Simulation summary

[r2SCAN meta-GGA] AcHSe in P6₃/mmc: mean Bader basin volume (Ac) = 24.0 Å³, mean Bader basin volume (H) = 9.6 Å³, mean Bader basin volume (Se) = 32.8 Å³
[r2SCAN meta-GGA] Sc6As2PSe3 in C2/m: mean Bader basin volume (Sc) = 11.2 Å³, mean Bader basin volume (As) = 29.5 Å³, mean Bader basin volume (P) = 27.9 Å³, mean Bader basin volume (Se) = 29.6 Å³
[r2SCAN+rVV10] Y4GeBiTe2 in P2/m: mean Bader basin volume (Y) = 17.0 Å³, mean Bader basin volume (Ge) = 36.9 Å³, mean Bader basin volume (Bi) = 42.1 Å³, mean Bader basin volume (Te) = 41.8 Å³
[r2SCAN meta-GGA] lanthanum palladium oxide LaPdO₃ in Pnma: mean Bader basin volume (La) = 17.6 Å³, mean Bader basin volume (Pd) = 11.9 Å³, mean Bader basin volume (O) = 11.8 Å³
[r2SCAN meta-GGA] SrCuP₂O₇ in P2₁/c: mean Bader basin volume (Sr) = 16.7 Å³, mean Bader basin volume (Cu) = 10.2 Å³, mean Bader basin volume (P) = 2.8 Å³, mean Bader basin volume (O) = 14.9 Å³
[r2SCAN meta-GGA] potassium gold oxide K₈Au₆O in R3̄: mean Bader basin volume (K) = 22.7 Å³, mean Bader basin volume (Au) = 48.2 Å³, mean Bader basin volume (O) = 21.5 Å³
[r2SCAN meta-GGA] ZrMn2 in R-3m: mean Bader basin volume (Zr) = 16.2 Å³, mean Bader basin volume (Mn) = 16.7 Å³
[r2SCAN meta-GGA] Ni3Ge2 in Cmcm: mean Bader basin volume (Ni) = 11.8 Å³, mean Bader basin volume (Ge) = 14.3 Å³
[r2SCAN meta-GGA] Y5In in Cm: mean Bader basin volume (Y) = 28.6 Å³, mean Bader basin volume (In) = 40.8 Å³
[r2SCAN+rVV10] rubidium lanthanum cerium sulfide Rb₃LaCe₂S₆ in C2/m: mean Bader basin volume (Rb) = 28.3 Å³, mean Bader basin volume (La) = 21.5 Å³, mean Bader basin volume (Ce) = 20.8 Å³, mean Bader basin volume (S) = 35.0 Å³
[r2SCAN meta-GGA] Rh-Pt compound RhPt₂ in Cmcm: mean Bader basin volume (Rh) = 13.4 Å³, mean Bader basin volume (Pt) = 15.6 Å³
[r2SCAN+rVV10] zinc indium antimonide Zn₂InSb₂ in I4/mmm: mean Bader basin volume (Zn) = 16.0 Å³, mean Bader basin volume (In) = 27.5 Å³, mean Bader basin volume (Sb) = 31.6 Å³
[r2SCAN meta-GGA] Ba3V2O3S4 in P63: mean Bader basin volume (Ba) = 26.2 Å³, mean Bader basin volume (V) = 8.9 Å³, mean Bader basin volume (O) = 16.8 Å³, mean Bader basin volume (S) = 30.4 Å³
[r2SCAN meta-GGA] Co-Ti-Ga compound Co₂TiGa in P4/mmm: mean Bader basin volume (Co) = 13.6 Å³, mean Bader basin volume (Ti) = 9.2 Å³, mean Bader basin volume (Ga) = 12.7 Å³
[r2SCAN meta-GGA] Mg-Rh-Cu compound Mg₂RhCu₃ in R3̄m: mean Bader basin volume (Mg) = 6.2 Å³, mean Bader basin volume (Rh) = 25.8 Å³, mean Bader basin volume (Cu) = 16.2 Å³
[r2SCAN meta-GGA] Fe-Rh-Ir compound Fe₃Rh₃Ir₂ in Pmmm: mean Bader basin volume (Fe) = 9.7 Å³, mean Bader basin volume (Rh) = 14.7 Å³, mean Bader basin volume (Ir) = 17.1 Å³